Within r2SCAN+D3(BJ), a sheet of Mo3S5Te [Cm] (2 layers) (remark: doubtful) is found to have an ionization energy of 4.58 eV.

Within HISS, the (11-20) surface of LiSnBr3 [R3c] (3.6 Å film) is found to have an ionization energy of 7.33 eV.

Within DFT (LDA), the (11-20) surface of trigonal barium thallium arsenide (BaTlAs) [#156] (11.5 Å thin film) is found to have an ionization energy of 3.74 eV.

The (0 1 0) surface of orthorhombic beryllium zinc sulfide (BeZn2S3) [#44] (5.5 Å thin film) was studied in DFT-PBEsol, where its ionization energy equals 5.86 eV.

The (100) surface of GaAl2PSb2 [Imm2] (4.2 Å film) was studied in vdW-DF2, where its ionization energy equals 5.31 eV.

The (1 0 0) surface of tetragonal CaCu2GeS4 [#121] (11.6 Å thin film) was studied in DFT-r2SCAN, where its ionization energy equals 5.11 eV.

Within DFT-HSE06, the (001) surface of RuSeTe [P213] (12.3 Å film) is found to have an ionization energy of 5.44 eV.

Within DFT-r2SCAN, a (100) film of Ba2MgAsSb (about 10 Å thick, orientation given in the ordered crystal's axes, with calcium in place of the outermost barium) is found to have an ionization energy of 3.85 eV.